First-principles data

According to hybrid DFT (HSE06), C at the O position next to a vacancy on the O sublattice in monoclinic HfO₂ (charge -1, spin 1/2, on the O site with 4 Hf at a mean 2.20 Å and the O site with 3 Hf at a mean 2.08 Å, about C1 symmetry, nucleus: O with 3 Hf at 2.05 to 2.14 Å, 3.61 Å from the atom with the most spin) has a ¹⁷O Fermi contact term of -10.9 MHz, an electron–nuclear dipolar coupling constant T for ¹⁷O (A∥ = A_iso + 2T) of -2.70 MHz, a quadrupolar coupling constant χ of oxygen-17 of 0.84 MHz, an EFG asymmetry parameter η of 0.55, a spin-up minus spin-down electron count in the atom's Voronoi cell of 0.041 electrons and a l = 0 projected spin population in the atom's PAW sphere of 0.001 electrons.

At the DD-PBE0 on HSE06 geometries level, As at the Si position next to F at the O position in α-quartz SiO₂ (P3₂21, trigonal) (charge -1, spin 1/2, about C1 symmetry, nucleus: O with 1 Si at 1.58 Å and 1 As at 1.90 Å, part of the defect, 1.9 Å from the atom with the most spin) (remark: this charge is never the stable one) shows a ¹⁷O Fermi contact term of -27.6 MHz, an electron–nuclear dipolar coupling constant T for ¹⁷O (A∥ = A_iso + 2T) of -12.0 MHz, a quadrupolar coupling constant χ of oxygen-17 of -3.88 MHz and a spin-up minus spin-down electron count in the atom's Voronoi cell of 0.074 electrons.